NaCu$_2$NbS$_4$ (Ama2), hole-type charge carriers by r2SCAN+SOC -> thermopower S with 1e+18 carriers/cm³ at room temperature 680 μV/K, thermopower S with 1e+19 carriers/cm³ at room temperature 482 μV/K, thermopower S with 1e+20 carriers/cm³ at room temperature 289 μV/K, thermopower S with 1e+21 carriers/cm³ at room temperature 116 μV/K